Calculated properties

PBEsol predicts that a neutral Sr vacancy in Na2Sr2CS (P-6) (36-atom cell) has a total spin moment per cell of 1.999 μ_B and a maximum site-projected spin moment of 0.239 μ_B.
PBE0 gives phosphorus replacing carbon in wurtzite silicon carbide (1 in 24) (remark: doubtful) a total spin moment per cell of 0.249 μ_B and a maximum site-projected spin moment of 0.003 μ_B.
PBE+D3(BJ) predicts that platinum replacing gold in P-gold(I) bromide (1 in 16) (remark: doubtful) has a total spin moment per cell of 0.326 μ_B and a maximum site-projected spin moment of 0.116 μ_B.
PBEsol gives niobium replacing titanium in cubic strontium titanate (1 in 8) (remark: doubtful) a total spin moment per cell of 0.107 μ_B and a maximum site-projected spin moment of 0.025 μ_B.
rev-vdW-DF2 gives carbon replacing nitrogen (site 1 of 2) in boron nitride (P-6m2) (4.17% C) a total spin moment per cell of 0.999 μ_B and a maximum site-projected spin moment of 0.271 μ_B.
PBEsol gives titanium replacing manganese in half-Heusler MnAuSb (1 in 8) (remark: not the ground state) a total spin moment per cell of 32.73 μ_B and a maximum site-projected spin moment of 4.069 μ_B.
PBEsol predicts that vanadium replacing silicon (site 2 of 2) in kyanite (Al<sub>2</sub>SiO<sub>5</sub>) (1 in 4) has a total spin moment per cell of 0.999 μ_B and a maximum site-projected spin moment of 0.917 μ_B.
SCAN gives a neutral Ga-on-Zn antisite in spinel ZnGa2O4 (Fd-3m) (28-atom cell) (remark: doubtful) a total spin moment per cell of 0.222 μ_B and a maximum site-projected spin moment of 0.048 μ_B.
PBEsol gives carbon replacing nitrogen (site 2 of 8) in ordered Sn<sub>0.5</sub>GeSi<sub>1.5</sub>N<sub>4</sub> (Pm) (12.5% C) (remark: doubtful) a total spin moment per cell of 0.084 μ_B and a maximum site-projected spin moment of 0.026 μ_B.
PBEsol gives aluminum replacing silicon (site 1 of 2) in ordered Sn<sub>0.5</sub>Ge<sub>1.5</sub>SiN<sub>4</sub> (Pm) (1 in 4) (remark: doubtful: the moment doesn't fit the electron count, so bands are partly filled on this k-mesh) a total spin moment per cell of 0.671 μ_B and a maximum site-projected spin moment of 0.165 μ_B.
PBE predicts that Bi substituting for Si (site 2 of 2) in Si3GeO8 (Cmmm) (1 in 6) (remark: doubtful: the moment doesn't fit the electron count, so bands are partly filled on this k-mesh) has a total spin moment per cell of 0.716 μ_B and a maximum site-projected spin moment of 0.118 μ_B.
PW91 gives neutral interstitial fluorine in tin dioxide (P4<sub>2</sub>/nmc) (24-atom cell) a total spin moment per cell of 1 μ_B and a maximum site-projected spin moment of 0.126 μ_B.
PW91 gives the neutral arsenic self-interstitial in gallium arsenide (32-atom cell) (remark: doubtful: the moment doesn't fit the electron count, so bands are partly filled on this k-mesh) a total spin moment per cell of 0.785 μ_B and a maximum site-projected spin moment of 0.111 μ_B.
r2SCAN+D3(BJ) predicts that a neutral scandium vacancy defect (site 2 of 2) in ordered ScGa<sub>0.5</sub>Al<sub>0.5</sub>O<sub>3</sub> (R3) (40-atom cell) has a total spin moment per cell of 3 μ_B and a maximum site-projected spin moment of 0.593 μ_B.
HSE06 predicts that Ge substituting for P in Al2NP (P3m1) (1 in 9) (remark: doubtful) has a total spin moment per cell of 0.250 μ_B and a maximum site-projected spin moment of 0.064 μ_B.
LAK predicts that a neutral Al vacancy (site 2 of 2) in Al4TaNb3O16 (Immm) (24-atom cell) has a total spin moment per cell of 3 μ_B and a maximum site-projected spin moment of 0.476 μ_B.
PBEsol gives sulfur replacing arsenic in Sb<sub>3</sub>AsSe<sub>3</sub> (R3m) (1 in 4) (remark: doubtful: the moment doesn't fit the electron count, so bands are partly filled on this k-mesh) a total spin moment per cell of 0.749 μ_B and a maximum site-projected spin moment of 0.081 μ_B.
PBEsol gives the neutral tellurium self-interstitial in CdMnTe<sub>2</sub> (Cm) (32-atom cell) a total spin moment per cell of 0.000 μ_B and a maximum site-projected spin moment of 4.103 μ_B.
PBE predicts that neutral interstitial fluorine in Na<sub>2</sub>Li<sub>4</sub>CdCl<sub>8</sub> (I4/mmm) (30-atom cell) (remark: doubtful) has a total spin moment per cell of 0.333 μ_B and a maximum site-projected spin moment of 0.124 μ_B.
PBEsol predicts that vanadium replacing tin in cubic barium stannate (Pm-3m) (25% V) has a total spin moment per cell of 1.001 μ_B and a maximum site-projected spin moment of 0.948 μ_B.
PBEsol predicts that lead replacing indium in Rb<sub>3</sub>InS<sub>3</sub> (C2/m) (1 in 4) has a total spin moment per cell of 0.998 μ_B and a maximum site-projected spin moment of 0.128 μ_B.
r2SCAN predicts that barium replacing yttrium in lanthanum yttrium oxide (R32) (1 in 6) has a total spin moment per cell of 1 μ_B and a maximum site-projected spin moment of 0.144 μ_B.
PBEsol+D3(BJ) predicts that a neutral antimony vacancy defect in ordered AlSb<sub>0.25</sub>As<sub>0.75</sub> (P-43m) (32-atom cell) (remark: doubtful) has a total spin moment per cell of 0.943 μ_B.
PBEsol gives a neutral N vacancy (site 1 of 4) in GeSi2N4 (Cc) (28-atom cell) a total spin moment per cell of 0.999 μ_B and a maximum site-projected spin moment of 0.132 μ_B.